{"formula": "aluminum arsenide", "case": "Be incorporated on the Al sublattice, 1×10²⁰ cm⁻³ of defects in the -1 charge state, neglecting phonon-carrier scattering", "xc": "r2SCAN + T-matrix and Boltzmann transport", "remark": "this method missed its lab check on dopants that give free carriers; the defect's scattering is probably a little low", "lattice thermal conductivity κ_L at 300 K for a boundary mean free path of 20 nm [W m-1 K-1]": 8.61, "lattice thermal conductivity κ_L at 300 K for a boundary mean free path of 100 nm [W m-1 K-1]": 22.9, "lattice thermal conductivity κ_L at 300 K for a boundary mean free path of 1000 nm [W m-1 K-1]": 52.2}
{"formula": "electron-impact dissociative attachment of TiF₂Cl gas forming TiFCl and F⁻", "xc": "ωB97M-V//ωB97X-D3(BJ)", "remark": "not checked against measurements", "thermochemical onset at 0 K [eV]": 2.84}
{"formula": "amorphous SiO₂ with 4.1 OH groups/nm²", "case": "surface O atom (bonded to Si, and to Si of the adsorbate; 0.4 Å below the adsorbate-free surface's top heavy atom) beside the adsorbed product of the step O-H* + SiMe3Cl → O-SiMe2Cl* + CH4, adsorption density 0.69 nm⁻²", "xc": "r2SCAN+rVV10", "remark": "one small patch, and a learned potential made the glass; the surface is metastable, as it has a lower form; the product may have lower forms", "internuclear distance of the oxygen-silicon bond [Å]": 1.61, "O–Si bond length to the adsorbate [Å]": 1.63}
{"formula": "single Ag adatom on TiN(111) with 1 ML of O occupying the sites of the next N layer", "case": "unreacted on the surface", "xc": "r2SCAN+rVV10", "remark": "this method missed its lab check; an idealized termination", "energy required to remove the adatom from the surface to vacuum as a free atom [eV]": 1.29}
{"formula": "free-standing (100) slab of polar orthorhombic (Pca21) ZrO₂ with 6 cation layers", "case": "P ∥ c, 1 × (O → NH) per face, 26 Å² cell", "xc": "r2SCAN on r2SCAN+rVV10 geometries", "remark": "not checked against measurements", "γ_surf (mean of both faces, relative to the crystal and free NH3 and H2O at 0 K) [J/m2]": 2.21, "total energy referenced to the monoclinic (P21/c) bulk crystal and isolated NH₃ and H₂O at T = 0 K [meV per cation]": 641.8, "parent bulk phase energy with the monoclinic (P21/c) bulk set to zero [meV per cation]": 50.0, "ΔE per O → NH substitution vs. the bare slab (NH₃ in, H₂O out, negative if favorable) [eV]": 1.133}
{"formula": "V_O near the m-HfO₂(001)/a-SiO₂ interface", "case": "site in the amorphous SiO₂ film, 4.8 Å off interface 1, CN = 2 (Si)", "xc": "HSE06 hybrid DFT", "remark": "one site in one model", "net magnetic moment (spin only) in charge state 0 [μB]": 0.00, "closest Si–Si distance across the vacancy at charge 0 [Å]": 2.47}
{"formula": "the reaction Ru(CH2CHCH2)2(cod)* + O* → Ru(CH2CHCH2)(CH2CHCH)(cod)* + OH* on Ru(0001)", "case": "cod: 1,5-cyclooctadiene", "xc": "harmonic transition-state theory on optB88-vdW//rev-vdW-DF2", "remark": "the same calculation in rev-vdW-DF2 missed its lab check on barriers; a lower path, on which other bonds change too, may exist", "log10 k_fwd (s⁻¹ per site, unit coverages) at 200 °C": 0.4, "log10 k_fwd (s⁻¹ per site, unit coverages) at 300 °C": 2.7, "log10 k_fwd (s⁻¹ per site, unit coverages) at 400 °C": 4.3, "log10(k_rev/s⁻¹) at 300 °C, per site at unit coverages": -12.4}
{"formula": "a free-standing (001) film of 3 cation layers cut from polar orthorhombic (Pca21) HfO2", "case": "polar axis c, 1×2 cell, with 1 × (O²⁻ added on the positive face and O²⁻ taken off on the negative face) per 52 Å² cell", "xc": "HSE06 on r2SCAN+rVV10 geometries", "remark": "not checked against measurements", "parent bulk phase energy with the monoclinic (P21/c) bulk set to zero [meV per cation]": 72.4}
{"formula": "gaseous CoOF2⁻", "case": "quintet, anion of: difluorooxocobalt", "xc": "ωB97X-D3(BJ)", "harmonic wavenumber of normal mode 1 of 6 in order of increasing frequency [cm⁻¹]": 160, "harmonic wavenumber of normal mode 2 of 6 in order of increasing frequency [cm⁻¹]": 181, "harmonic wavenumber of normal mode 3 of 6 in order of increasing frequency [cm⁻¹]": 192, "harmonic wavenumber of normal mode 4 of 6 in order of increasing frequency [cm⁻¹]": 523, "harmonic wavenumber of normal mode 5 of 6 in order of increasing frequency [cm⁻¹]": 542, "harmonic wavenumber of normal mode 6 of 6 in order of increasing frequency [cm⁻¹]": 870}
{"formula": "aqueous cleavage of the Si-O bond of Si(CH3)-O at a corner of the cage Si4O6, whose other corners bear H (a cluster model of a low-k organosilicate) by HF with H3O⁺", "case": "direct mechanism without adduct formation, not the lowest-energy route found, 3 extra explicit waters, 1 mol L⁻¹ pre-associated etchant", "xc": "ωB97M-V/C-PCM//B3LYP-D4", "remark": "this method missed its lab check", "ΔG‡(25 °C, largest rise from reactants or any earlier minimum) [kJ/mol]": 88.8}
{"formula": "corundum (alumina)", "case": "O vacancy, N↑ − N↓ equivalent to 1 μB at q = -1 and 0 μB at q = -2", "xc": "HSE06 hybrid DFT", "remark": "one charge is never the lowest (negative U); such values missed their lab check", "energy released on relaxing charge state -1 from the equilibrium geometry of charge state -2 to its own [eV]": 1.48, "Huang–Rhys factor S for relaxation in charge state -1 from the geometry of charge state -2": 27, "effective vibrational energy ħΩ of the charge -1 state along the -1/-2 configuration coordinate [meV]": 46, "energy released on relaxing charge state -2 from the equilibrium geometry of charge state -1 to its own [eV]": 1.32, "Huang–Rhys factor S for relaxation in charge state -2 from the geometry of charge state -1": 23, "effective vibrational energy ħΩ of the charge -2 state along the -1/-2 configuration coordinate [meV]": 47}
{"formula": "gas-phase dissociative electron attachment e⁻ + InMe(OEt) → In(OEt)⁻ + CH3", "xc": "ωB97M-V//ωB97X-D3(BJ)", "remark": "not checked against measurements", "thermochemical onset at 0 K [eV]": 0.51}
{"formula": "silicon", "case": "substitutional Bi atom", "xc": "DD-RSH-CAM", "remark": "a further charge may be stable; this method missed its lab check", "highest stable defect charge state [e]": 1, "lowest stable charge state [e]": 0.00}
{"formula": "Ca/Si co-substituted wurtzite AlN with cation-site fractions of 8.33% Ca and 8.33% Si", "case": "(0001) film, in-plane biaxial strain -2%, a single quasi-random Al₄₀Ca₄Si₄N₄₈ configuration", "xc": "DFT-LDA", "remark": "the same calculation in r2SCAN+rVV10 missed its lab check", "ε_xx^∞ (x ⊥ c)": 4.61, "out-of-plane optical dielectric constant (parallel to c)": 4.86}
{"formula": "amorphous In-Ga-Zn oxide (In:Ga:Zn = 3:1:1)", "case": "O atom (neighbours Ga at 1.81 Å (which has 5 O), In at 2.13 Å (6 O), In at 2.18 Å (6 O)), defect-free, quenched sample 1", "xc": "r2SCAN meta-GGA", "remark": "not checked against measurements; a learned potential made the glass", "initial-state ΔBE(O 1s) vs. the O mean in the defect-free film [eV]": -0.19}
{"formula": "cerium-doped tetragonal-phase HfO₂ (P42/nmc), doping level 18.8% of cation sites", "case": "fully relaxed, single Hf₂₆Ce₆O₆₄ SQS", "xc": "r2SCAN+rVV10", "remark": "the tetragonal cell is distorted, and is tetragonal only on average", "mass per unit volume [g/cm^3]": 9.790, "effective polar phonon frequency [cm⁻¹]": 258}
{"formula": "P–Pb pair (neutral atoms, isolated)", "case": "lowest-lying state found, rV(r)/(Z_1Z_2) in atomic units", "xc": "scalar-relativistic r2SCAN", "remark": "not checked against measurements; lacks spin-orbit coupling, which matters here", "Coulomb screening factor for atoms 1 Å apart": 0.00827, "Coulomb screening factor for atoms 1.1 Å apart": 0.00588, "Coulomb screening factor for atoms 1.2 Å apart": 0.00421, "Coulomb screening factor for atoms 1.3 Å apart": 0.00299, "Coulomb screening factor for atoms 1.4 Å apart": 0.00208, "Coulomb screening factor for atoms 1.5 Å apart": 0.00140}
{"formula": "molecular N₂ interstitial defect in amorphous InZnO (In/Zn = 1/3)", "case": "adjacent to a void, where the charge 0 state is an N₂ molecule with no metal bound to either N, Fermi energy at the conduction band edge, relative to gaseous N₂", "xc": "r2SCAN meta-GGA", "remark": "a learned potential made the glass; not checked against measurements; without dispersion; one site in one model", "energy of formation for charge state 0 [eV]": 1.28}
{"formula": "NH₂NH(ads) → NHNH(ads) + H(ads) on HfN(100) with mixed Hf/N termination", "xc": "harmonic transition-state theory on rev-vdW-DF2", "remark": "this method missed its lab check on barriers; the program warned about an electronic state", "log10 k_f(200 °C) in s⁻¹": 3.6, "log10 k_f(300 °C) in s⁻¹": 5.1, "log10 k_f(400 °C) in s⁻¹": 6.3, "log10(k_rev/s⁻¹) at 300 °C, per site at unit coverages": 1.2}
{"formula": "tetragonal (P42/nmc) ZrO2 with La on 6.25% of the cation sites, Y on 6.25% of the cation sites and compensating vacancies on 3.12% of the O sites", "case": "stress-free, one quasi-random Zr28La2Y2O62 cell", "xc": "HSE06 hybrid DFT", "remark": "not checked against measurements", "⟨ε_∞⟩": 4.61}
{"formula": "a-Si₂N₂O surface with 1.7 NH₂ nm⁻², 3.4 OH nm⁻² and 3.4 NH nm⁻²", "case": "bis(ethylcyclopentadienyl)ruthenium adsorbed, cell footprint 1.18 nm²", "xc": "transition-state theory on optB88-vdW//r2SCAN+rVV10", "remark": "not checked against measurements; one patch of a glass that a learned potential made; the slab has a lower form", "Arrhenius activation energy of molecular desorption at 250 °C [eV]": 1.02, "log10 of the rate coefficient for molecular desorption in s⁻¹ at 150 °C": 5.3, "log10 of the rate coefficient for molecular desorption in s⁻¹ at 250 °C": 7.6, "log10 of the rate coefficient for molecular desorption in s⁻¹ at 350 °C": 9.2, "log10 of the rate coefficient for molecular desorption in s⁻¹ at 450 °C": 10.3}
{"formula": "bare Ru(0001) versus amorphous SiO2 with 4.1 OH per nm²", "case": "initial uptake of bis(cyclopentadienyl)ruthenium after the inhibitor butylphosphonic acid (100 Pa; a full layer wherever it stays), precursor at 10 Pa", "xc": "transition-state theory on r2SCAN+rVV10 (no better than guessing on published processes)", "remark": "this method missed its lab check on sticking probabilities; first steps on ideal surfaces, not a film's selectivity; one patch of a glass that a learned potential made; the slab has a lower form; this approach missed its lab check on selectivity; uptake on Ru(0001) is rough", "log10(R_Ru(0001)/R_SiO₂) for uptake at 150 °C": -30.8, "log10(R_Ru(0001)/R_SiO₂) for uptake at 250 °C": -24.8}
{"formula": "CoW₂B₂", "sg": "Immm", "case": "(101)-oriented single crystal, current direction [11-1], completely diffuse boundary scattering at the surfaces", "xc": "r2SCAN + a Boltzmann size-effect model", "remark": "not checked against measurements; its bulk resistivity comes from a calculation that missed its lab check", "resistivity at 295 K for a film thickness of 5 nm [uOhm cm]": 33.6, "resistivity at 295 K for a film thickness of 10 nm [uOhm cm]": 27.2, "resistivity at 295 K for a film thickness of 20 nm [uOhm cm]": 24.0}
{"formula": "reaction SiH3Cl* → SiH3* + Cl* on Si-terminated C54-TiSi2(111) precovered with 10.3 Cl per nm²", "case": "1.36 nm² of surface per periodic cell", "xc": "RPBE//rev-vdW-DF2", "remark": "the layer has a lower arrangement that the search missed; the barrier may be too high, as the path starts above the reactants' lowest state; the surface itself rearranges; counts from the reactant's rearranged layer; the top may be too high, as its layer is in a higher form than the reactant's; may include a further rebuilding of the surface; the clean surface's value is doubtful", "coverage-induced shift of the transition-state energy from its clean-surface value, both relative to the gas phase [eV]": 2.80}
{"formula": "InRhLi₂", "sg": "F-43m", "case": "r2SCAN-relaxed structure", "xc": "LAK + Boltzmann transport with a constant mean free path", "remark": "not checked against measurements", "transverse orbital magnetoresistance Δρ/ρ at Bλ = 100 T nm (averaged over three axes) [%]": 0.64, "transverse orbital magnetoresistance Δρ/ρ at Bλ = 1000 T nm (averaged over three axes) [%]": 22, "longitudinal orbital MR (three-axis average, field × mean free path = 100 T nm) [%]": 0.21, "longitudinal orbital MR (three-axis average, field × mean free path = 1000 T nm) [%]": 5.1}
{"formula": "tungsten mononitride", "sg": "Pm-3m", "case": "interstitial Ni diffusion", "xc": "optB86b-vdW on r2SCAN geometries", "remark": "not checked against measurements; a lower path may be missing", "E_m (3D) [eV]": 5.34, "solution energy at the highest saddle point, relative to bulk Ni [eV]": 6.98}
{"formula": "CH₂CHCCH on the Mo/Si-terminated (110) surface of tetragonal MoSi₂", "xc": "detailed balance with unit sticking on RPBE//rev-vdW-DF2", "remark": "the same calculation in rev-vdW-DF2 missed its lab check on binding energies", "log10 of the rate constant for desorption in s⁻¹ at 200 °C": -2.2, "log10 of the rate constant for desorption in s⁻¹ at 300 °C": 1.7, "log10 of the rate constant for desorption in s⁻¹ at 400 °C": 4.3}
{"formula": "the gas-phase dissociative electron attachment e⁻ + AsH2(SiH3) → AsH(SiH3)⁻ + H", "xc": "r2SCAN-D4//ωB97X-D3(BJ)", "remark": "not checked against measurements", "thermochemical onset at 0 K [eV]": 1.32}
{"formula": "Mo–Sb pair (neutral atoms, isolated)", "case": "lowest state identified, atoms colliding head-on, vs. initial relative kinetic energy", "xc": "scalar-relativistic MP2", "remark": "not checked against measurements", "classical turning point at 1 eV [Å]": 2.053, "classical turning point at 3 eV [Å]": 1.945, "classical turning point at 100 eV [Å]": 1.222, "classical turning point at 300 eV [Å]": 0.953, "classical turning point at 1000 eV [Å]": 0.705, "classical turning point at 3000 eV [Å]": 0.504}
{"formula": "vapor-phase oxidative addition (OA) step Rh(CH₂CHCH₂)(CO) + SiH₂Cl₂ → RhH(CH₂CHCH₂)(SiHCl₂)(CO)", "xc": "PBE0-D3(BJ)//ωB97X-D3(BJ)", "remark": "the same calculation in ωB97M-V missed its lab check on transition metals' reaction enthalpies; the bond is only partly broken in the product", "ΔH_rxn at 298 K [kJ/mol]": -157.4}
{"formula": "the gas-phase dissociative electron attachment e⁻ + AlCl3(NCMe) → AlCl3⁻ + MeCN", "case": "NCMe: acetonitrile", "xc": "r2SCAN-D4//ωB97X-D3(BJ)", "remark": "not checked against measurements", "thermochemical onset at 0 K [eV]": -0.19}
{"formula": "dissociative electron capture by gaseous Mo(C₆H₆)(CO)₃ to form the Mo(C₆H₆)(CO)₂⁻ anion and neutral CO", "xc": "PBE0-D3(BJ)//ωB97X-D3(BJ)", "remark": "not checked against measurements", "thermochemical onset at 0 K [eV]": 1.13}